diamond cubic silicon, Zn-C pair (ZnSi–CSi), charge -1, spin 1/2, about Cs symmetry, nucleus: Si with 3 Si at 2.34 to 2.36 Å and 1 Zn at 2.42 Å, 3.78 Å from the atom with the most spin
functional: DFT-HSE06
remark: rough, as it's sensitive to the k-mesh; the isotropic part lacks core polarization
isotropic ²⁹Si hyperfine coupling a: 10.6 MHz
axial ²⁹Si hyperfine coupling b (A∥ = a + 2b): -0.69 MHz

β-Si3N4 (P63/m), Fe on Si's site, charge +1, spin 5/2, about Cs symmetry, nucleus: Si with 4 N at 1.72 to 1.74 Å, 3.03 Å from the atom with the most spin, mean of 4 alike
functional: DFT-HSE06
remark: a state with opposed spins is lower; not HSE06's ground state; the isotropic part lacks core polarization
isotropic ²⁹Si hyperfine coupling a: -3.01 MHz
axial ²⁹Si hyperfine coupling b (A∥ = a + 2b): -0.61 MHz

3C-silicon carbide, vacancy-O pair (VSi–OC), 3C polytype, charge -1, spin 1/2, about Cs symmetry, nucleus: Si with 4 C at 1.88 to 1.89 Å, 4.63 Å from the atom with the most spin, mean of 2 alike
functional: PBEsol on HSE06 geometries
remark: not a gapped ground state in this method; the isotropic part lacks core polarization
isotropic ²⁹Si hyperfine coupling a: -5.26 MHz
axial ²⁹Si hyperfine coupling b (A∥ = a + 2b): -1.17 MHz

Si$_{2}$N$_{2}$O (disilicon dinitride oxide) (#36), O vacancy (VO), charge -1, spin 1/2, about C1 symmetry, nucleus: Si with 1 O at 1.63 Å and 3 N at 1.72 to 1.74 Å, 4.85 Å from the atom with the most spin
functional: DFT-HSE06
remark: the isotropic part lacks core polarization
isotropic ²⁹Si hyperfine coupling a: -49.6 MHz
axial ²⁹Si hyperfine coupling b (A∥ = a + 2b): -1.91 MHz

alpha-quartz SiO2 (P3221), C on Si's site, charge -1, spin 1/2, about C1 symmetry, nucleus: Si with 4 O at 1.61 to 1.63 Å, 2.63 Å from the atom with the most spin
functional: DD-PBE0 on HSE06 geometries
remark: this charge is never the stable one; the isotropic part lacks core polarization
isotropic ²⁹Si hyperfine coupling a: -15.3 MHz
axial ²⁹Si hyperfine coupling b (A∥ = a + 2b): -1.93 MHz